Simulation summary

MoWO₆ (P1̄)
functional: GGA-PBEsol
mixing enthalpy with respect to P21/c WO₃ and P21/c MoO₃: 5.855 meV atom⁻¹